Crystal	Symmetry	Method	V/N [Å³/atom]
triclinic Cu8Sn2S9	P1, No. 1	r2SCAN meta-GGA	18.5
K2NiF4-type Sr2HfO4	-	r2SCAN meta-GGA	15.2